Simulation summary

When Sc4Zr2Al2SiC (No. 139) ([100] axis strained uniaxially by -1.2%) is calculated with DFT-LDA, the electronic density of states near the Fermi level (within about 0.2 eV) is 0.479 states/eV per atom.
We ran DFT (PBEsol) on Co2PtNi (No. 51) (pressurized to 8 GPa) and found that its atomic volume is 11 Å³ per atom.
We ran r2SCAN-L on Mo2Ru3Ni3 (P-6m2) and found that its electronic density of states near the Fermi level (within about 0.2 eV) is 0.814 states/eV per atom.
When BaIrO2 (No. 63) (biaxial ε_∥ = +1%, (010) plane) is calculated with r2SCAN meta-GGA, the longest O bond length in the first coordination shell is 2.032 Å and the strain perpendicular to the (010) plane is -0.661 %.
When FeTi2Te4 (C2/m) is calculated with r2SCAN meta-GGA, the atomic volume is 22 Å³ per atom.
We ran EAM (force field) on Fe2Pt3Ni2 (No. 8) and found that its softest optical mode frequency at q = 0 (negative if unstable) is 63.88 cm^-1.
When C14 TaCo2 (biaxial ε_∥ = +1.2%, (10-10) plane) is calculated with r2SCAN meta-GGA, the electronic density of states near the Fermi level (within about 0.4 eV) is 1.359 states/eV per atom, the ΔE vs. the undeformed cell is 5.086 meV atom⁻¹ and the direction-averaged in-plane stress σ_ip (positive for tension) is 5.608 GPa.
When TiTlBr6 (R-3) (on the lattice of TiInBr6) is calculated with optB88-vdW, the electronic density of states near the Fermi level (within about 0.2 eV) is 0.493 states/eV per atom.
We ran DFT (PBEsol) on Zr2Ta2C3 (No. 12) and found that its bulk modulus B_0 is 230 GPa.
When TaNbRuCo3 (No. 160) (biaxial ε_∥ = +2.4%, (11-20) plane) is calculated with MACE-MPA-0 (machine-learned potential), the ΔE vs. the undeformed cell is 14.49 meV atom⁻¹ and the direction-averaged in-plane stress σ_ip (positive for tension) is 6.847 GPa.
When Mg2In2S3Te2 (No. 164) is calculated with HSE06+D3(BJ), the calculated bandgap is 1.9 eV.
We ran DFT (PBEsol) on red lead (Pb3O4) (biaxial ε_∥ = +1%, (100) plane) (remark: doubtful) and found that its directionally averaged hole effective mass (harmonic mean) is 1.062 m_0.
We ran LAK on Na2TlSbO4 (I-42m) and found that its atomic volume is 17 Å³ per atom.
When CdZnTe2 (No. 33) (-3.6% uniaxial deformation along [001], cell otherwise fixed) is calculated with BLYP+D3(BJ), the directionally averaged hole effective mass (harmonic mean) is 0.185 m_0.
When BaTiP2 (No. 166) is calculated with PET-OMat-S (machine-learned potential), the softest optical mode frequency at q = 0 (negative if unstable) is 107.0 cm^-1.
We ran MS-B86bl on ZrSiS4 (I41/amd) (at 2 GPa) and found that its atomic volume is 21 Å³ per atom.
We ran HSE06 hybrid DFT on B82 Ni2In and found that its electronic density of states near the Fermi level (within about 0.2 eV) is 0.405 states/eV per atom.
We ran DFT-LDA on IrCu2Al4 (No. 65) and found that its atomic volume is 14 Å³ per atom.
We ran DFT (PBEsol) on PtPd3Ga4 (R3) and found that its heat of formation is -0.7 eV atom⁻¹.
When Zn2InSb2 (No. 139) (+2.4% biaxial strain in (110), no Poisson relaxation) is calculated with HSE06 hybrid DFT, the calculated bandgap is 0.0 eV.
We ran rev-vdW-DF2 on PS2 (P-3m1) and found that its calculated bandgap is 0.0 eV.
We ran PET-OMat-S (machine-learned potential) on Zr4Mo3 (I4/mmm) and found that its heat of formation is 0.0 eV atom⁻¹.
We ran DFT-LDA on HfZr2PtAu2Al3 (No. 38) (biaxial ε_∥ = -4.5%, (001) plane) and found that its calculated bandgap is 0.0 eV.
When Ag3GeTe4 (No. 31) is calculated with r2SCAN meta-GGA, the crystallographic density D_x is 6.073 g cm⁻³, the mean nearest-neighbour distance is 2.667 Å, the unit cell dimension a is 8.677 Å, the lattice constant b is 7.710 Å, the cell length c is 7.411 Å and the mean bond length between the Ge site and its 4 nearest neighbours is 2.618 Å.